Simulation summary

compound, space group, system, experiment, theory, remark, result
gas-phase dissociative ionization e⁻ + Htriaz → (CH3)2CHNHNNC(CH3)2 + H⁺ + 2 e⁻, -, "parent molecule: 1,3-diisopropyltriazene", -, PBE0-D3(BJ)//ωB97X-D3(BJ), -, thermochemical threshold energy at 0 K 16.71 eV
wurtzite GaN with Lu on 33.3% of the cation sites, -, "(0001) film at +1% biaxial strain, one quasi-random Ga32Lu16N48 cell", -, r2SCAN+rVV10, this method missed its lab check, optical permittivity perpendicular to c 5.86; optical permittivity along c 5.98
"methylated a-SiO2 representing SiOCH, with surface densities of 2.8 nm⁻² for Si-CH3 and 1.4 nm⁻² for OH", -, "reaction [C8H17O3P]H* + Ru(EtCp)2 → [C8H17O3P]Ru(EtCp)* + EtCpH (Ru(EtCp)2 = bis(ethylcyclopentadienyl)ruthenium) at a full inhibitor layer of octylphosphonic acid (bound by OctPO3H2 + OH* → PC8H18O3* + H2O; 0.7 per nm²), surface cell area 1.45 nm²", -, r2SCAN+rVV10, not checked against measurements; an unconfirmed saddle; one patch of a glass that a learned potential made; the slab may have a lower form, transition-state energy (relative to the separated reactants) 1.20 eV; activation barrier (from the adsorbed state) 2.09 eV
the gas-phase reaction GaMe2(NEt2) → GaMe2 + NEt2, -, -, -, a collision-limit estimate on CCSD(T)//PBE0-D3(BJ), not checked against measurements, log10 of an upper bound on the high-pressure rate constant in s⁻¹ (200 °C) -18.2; log10 of an upper bound on the high-pressure rate constant in s⁻¹ (300 °C) -11.6; log10 of an upper bound on the high-pressure rate constant in s⁻¹ (400 °C) -6.9
a-InGaZnO4 model prepared by cooling at 270 K/ps, -, "Zn atom (bonded to 4 O; 3.62 Å from the defect) at an O vacancy holding one H (charge +1; as H on metal; the missing O was bonded to 2 In and 2 Ga; nearest metals Ga at 1.9 Å, In at 2.2 Å, Ga at 2.6 Å, In at 2.8 Å and In at 3.5 Å)", -, HSE06 on r2SCAN geometries, such values missed their lab check; a learned potential made the glass, quadrupole coupling C_Q of ⁶⁷Zn 14.2 MHz
polar orthorhombic (Pca21) Hf0.5Zr0.5O2 with Ca on 9.38% of the cation sites and compensating vacancies on 4.69% of the O sites, -, "zero stress, one Zr15Hf14Ca3O61 special quasirandom structure (SQS)", -, DFT (r2SCAN), not checked against measurements; the polar phase is strongly distorted; a more distorted form of the stress-free polar phase is lower, mean optical permittivity 4.66
amorphous carbon-doped silicon oxide (SiCOH) with a methyl/Si molar ratio of two thirds (represented by Si27C18O45H54), -, "one Ar atom, most favorable site in one cell, center to nearest glass atom 2.71 Å before insertion, shortest contact after insertion 2.83 Å for Ar–H", -, rev-vdW-DF2 on r2SCAN+rVV10 geometries, not checked against measurements; the glass is a bond-switching model, "solution energy (from the free gas, negative if bound) -0.12 eV"
Mo, Im-3m, "in shear on (123) along [-1-11], other stresses relaxed", -, DFT (r2SCAN), -, strain energy (at 1.4% shear strain) 1.3 meV/atom; strain energy (at 3.5% shear strain) 8.2 meV/atom; strain energy (at 7% shear strain) 32.7 meV/atom; strain energy (at 10.5% shear strain) 71.6 meV/atom; strain energy (at 14% shear strain) 121.9 meV/atom; strain energy (at 17.5% shear strain) 178.7 meV/atom
hydroxylated monoclinic ZrO2(-111) surface (4.5 bridging OH/nm²), -, "surface O atom (bonded to 3 Zr, and to Cl of the adsorbate; 0.8 Å below the adsorbate-free surface's top heavy atom) beside reacted ClF3 (split into ClF (on O) and 2 × F (on Zr)), at a coverage of 0.75/nm²", -, PBEsol ΔSCF on r2SCAN+rVV10 geometries, "its lab check passed, but had no case like this; other products may be lower", "core-level O 1s binding energy (from the vacuum level of the adsorbate-free surface, calibrated to one measured line) 536.19 eV; core-level O 1s binding-energy shift (relative to the substrate's own line) 1.36 eV"
antipolar Pbca HfO2 (100) slab in vacuum (12 cation layers), -, "indexed with a = 10.0 Å, b = 5.2 Å, c = 5.0 Å, no adsorbates", -, r2SCAN+rVV10, not checked against measurements, mean bond length of O bound to 2 cations (at the surface) 1.98 Å; mean Bader charge of O bound to 2 cations (at the surface) -1.23 e; mean bond length of O bound to 4 cations (at the surface) 2.21 Å; mean Bader charge of O bound to 4 cations (at the surface) -1.36 e
clean gold (111) surface, -, "ordered monolayer of the thiol C2H6S (R-SH → RS* + ½ H2, R = ethyl), molecules packed at 3.92 per nm², 2 to a cell", -, r2SCAN+rVV10 on rev-vdW-DF2 geometries, not checked against measurements; without the herringbone reconstruction, work function of the uncoated surface 5.30 eV
non-crystalline In–Ga–Zn oxide with [In]:[Ga]:[Zn] = 2:1:2, -, "Zn atom (bonded to 4 O; 3.71 Å from the defect) at interstitial H (charge -1; as a hydroxyl; nearest metals Zn at 2.3 Å, Ga at 2.5 Å, Ga at 2.5 Å, Zn at 2.6 Å and Zn at 2.8 Å)", -, DFT (r2SCAN), "such values missed their lab check; a learned potential made the glass; metals trap two of the electrons, and in HSE06 such forms are almost never as stable as charge +1", quadrupole coupling C_Q of ⁶⁷Zn 11.2 MHz; field-gradient asymmetry η 0.83
gaseous RhF2Cl⁺, -, "quartet, cation of: chlorodifluororhodium", -, r2SCAN-D4//ωB97X-D3(BJ), "the doublet is spin-contaminated, so the true gap may differ much", electronic energy of the doublet relative to the quartet 0.49 eV
α-Ga2O3, "R-3c, No. 167", "Ti at the Ga position (TiGa), direction-averaged, q = +1, n_def = 1e20 cm⁻³, carrier-phonon scattering not included", -, r2SCAN + T-matrix and Boltzmann transport, this method missed its lab check on dopants that give free carriers; the defect's scattering is probably a little low, lattice thermal conductivity at 200 K 26.7 W/(m K); lattice thermal conductivity at 400 K 11.4 W/(m K); lattice thermal conductivity at 600 K 7.42 W/(m K)
4H-SiC, P63mc, "S on C's site, in its lowest form at each charge", "SiC (4H, P63mc): defect level below the conduction band 275 meV, or 0.275 eV (for S, donor, shallower level, assigned to hexagonal site, Hall effect)", hybrid DFT (HSE06), not checked against measurements, transition level above valence band (+1/0) 2.73 eV; pressure coefficient of the transition level's height above the valence band (+1/0) 6 meV/GPa; pressure coefficient of the transition level's depth below the conduction band (+1/0) -4 meV/GPa
the reaction CHOH* → CH* + OH* on Si-terminated tetragonal MoSi2(112), -, -, -, RPBE//rev-vdW-DF2, the surface itself rearranges, activation barrier from the adsorbed reactant 0.72 eV
InAs, -, "Zr at the In position (ZrIn), +1 charge state, 1 × 10²⁰ defects per cm³, excluding phonon scattering by free carriers", -, HSE06 (partly with r2SCAN force constants) + T-matrix and Boltzmann transport, the same calculation in r2SCAN missed its lab check on dopants that give free carriers; the defect's scattering is probably a little low, lattice thermal conductivity at 200 K 23.8 W/(m K); lattice thermal conductivity at 400 K 13.2 W/(m K); lattice thermal conductivity at 600 K 8.93 W/(m K)
coherently strained 2 ML Co overlayer on Cu(111), -, -, -, RPBE, the added element's arrangement is assumed, work function 4.66 eV
tetragonal Mo2B, -, -, -, RPBE//rev-vdW-DF2, not checked against measurements, harmonic free energy of formation at 200 °C -0.341 eV/atom; harmonic free energy of formation at 300 °C -0.343 eV/atom; harmonic free energy of formation at 400 °C -0.346 eV/atom
gas-phase dissociative electron attachment e⁻ + SiMe2(NH2) → SiMe2 + NH2⁻, -, -, -, ωB97M-V//ωB97X-D3(BJ), not checked against measurements, thermochemical threshold energy at 0 K 2.66 eV
WC, "P-6m2, No. 187", "Co impurity, chemical potentials bounded by the elemental phases or spontaneous vacancy formation, competing compounds not considered", -, DFT (r2SCAN), not checked against measurements, "equilibrium activation energy of diffusion as an interstitial, from its most stable site (W-rich) 6.11 eV; equilibrium activation energy of diffusion as an interstitial, from its most stable site (C-rich) 6.58 eV"
OH-terminated a-MoO3 (4.1 OH/nm²) as a model for molybdenum native oxide, -, "HfCl4 adsorbed on a full inhibitor layer of butanethiol (bound by BuSH + OH* → C4H9S* + H2O; 4.1 per nm²), surface cell area 1.46 nm², p = 10 Pa", -, transition-state theory on r2SCAN+rVV10, not checked against measurements; one patch of a glass that a learned potential made; with estimated vibrations, "log10 of the equilibrium fractional coverage by the intact molecule, ignoring reactions (250 °C) -8.4"
reaction SiHCH3* → SiCH3* + H* on Si-terminated ZrSi2(021) (axes c < a < b), -, -, -, rev-vdW-DF2, -, Si-H distance in the transition state (breaking bond) 2.07 Å; magnitude of the transition state's imaginary frequency (rigid slab) 708 cm-1; net Bader charge on the adsorbate in the transition state -0.38 e; zero-point correction to the forward barrier -0.08 eV
"H/Si(111) (1 ML, one H on each top Si)", -, "surface Si atom (bonded to 3 Si, and to O of the adsorbate; 0.7 Å below the adsorbate-free surface's top heavy atom; one of 2 alike) beside reacted RuO4 (split into Ru (on Si), 2 × OH (with H from the slab, on Si) and 2 × O (on Si)), at a coverage of 0.87/nm²", -, r2SCAN+rVV10, other products may be lower, shortest bond length Si-Si 2.31 Å; longest bond length Si-Si 2.39 Å; bond length Si-O (to the adsorbate) 1.68 Å
hydrogen at the Σ7 twist grain boundary on the (0001) plane of hcp ruthenium, -, "interstitial, 0.75 solute atoms/nm²", -, LAK + Landauer transport, the same calculation in r2SCAN missed its lab check on pure metals' clean boundaries; may not be converged, specific resistance added to the clean boundary's 0.002 fΩ m²; specific resistance 0.636 fΩ m²; mean electron reflection probability 51.8 %; Landauer conductance per area 0.8157 ×10¹⁵ S/m²
a bilayer of α-In2Se3-type Ga2S3 (fourfold side up) on α-In2Se3-type Ga2S3 (fourfold side down) in AbBcA CaBbC stacking, -, "sites lettered from the bottom, anions in capitals", -, optB86b-vdW, not checked against measurements; sensitive to the choice of valence shells, energy relative to AbBcA BcAaB stacking 9.35 meV per unit cell; interlayer spacing between the facing atomic planes 3.112 Å
gas-phase dissociative ionization e⁻ + Zr(OtBu) → Zr + OtBu⁺ (rearranged) + 2 e⁻, -, -, -, r2SCAN-D4//ωB97X-D3(BJ), not checked against measurements; an atom's spin-orbit lowering may be too small, thermochemical threshold energy at 0 K 10.78 eV
La2Si2O7 in non-crystalline form, -, "reaction La-O + H2O → La-OH + H-O of one molecule with one La-O bond, one representative bond of length 2.51 Å between the attacked La (bound to 7 O) and the departing O (bound to 1 Si and 2 La, at 97° and 136° to the bond)", -, r2SCAN+rVV10, this method missed its lab check on reaction energies; a learned potential made the glass; other bonds change too; the search is unsure in glasses with a metal, "reaction energy (from the free gas and the empty glass, negative if favourable) 0.12 eV"
elementary step Ir(CH3CH(CH2)CH3)F5* → IrF5* + CH3CH(CH2)CH3* over Al–Ir-terminated IrAl(110), -, -, -, harmonic transition-state theory on RPBE//rev-vdW-DF2, "a bond is so stretched that an adsorbate may be little more than its pieces; the barrier may be far too high, as the path may not begin at the reactant's lowest pose; only an estimate, as no saddle converged", log10 of the forward rate constant in s⁻¹ (200 °C) 5.1; log10 of the forward rate constant in s⁻¹ (300 °C) 6.4; log10 of the forward rate constant in s⁻¹ (400 °C) 7.3
free pair of neutral gold and mercury atoms, -, "lowest electronic state found, classical scattering, repulsive part of the potential, vs. center-of-mass energy", -, scalar-relativistic ωB97M-V, not checked against measurements, momentum-transfer cross section (at 100 eV) 6.15 Å²; momentum-transfer cross section (at 300 eV) 4.06 Å²; momentum-transfer cross section (at 1000 eV) 2.38 Å²; momentum-transfer cross section (at 3000 eV) 1.38 Å²
polar orthorhombic (Pca21) HfO2 with Gd on 6.25% of the cation sites and compensating vacancies on 1.56% of the O sites, -, "(111) film, +3% biaxial strain, Hf30Gd2O63 SQS cell, single domain, axis 1 = long axis, axis 3 ∥ P (fluorite reference)", -, r2SCAN+rVV10, functionals disagree widely, clamped-ion piezoelectric constant e33 0.52 C/m²; internal-strain part of the piezoelectric constant e33 -2.71 C/m²
non-crystalline In–Ga–Zn oxide with [In]:[Ga]:[Zn] = 1:3:6, -, "Zn atom (neighbours O at 1.90, 1.95, 2.05 and 2.07 Å; nearest metal Zn at 2.83 Å; 4.55 Å from the defect) at an O vacancy (charge +1; the missing O was bonded to 1 In, 2 Ga and 1 Zn; nearest metals Ga at 1.7 Å, Zn at 2.2 Å, In at 2.6 Å, Ga at 2.8 Å and Ga at 3.1 Å)", -, HSE06 on r2SCAN geometries, not checked against measurements; a learned potential made the glass; the isotropic part lacks core polarization; this form is never the stable one in HSE06, isotropic ⁶⁷Zn hyperfine coupling 16.1 MHz; principal ⁶⁷Zn hyperfine value (smallest in size) 15.5 MHz; principal ⁶⁷Zn hyperfine value (middle in size) 15.7 MHz; principal ⁶⁷Zn hyperfine value (largest in size) 17.2 MHz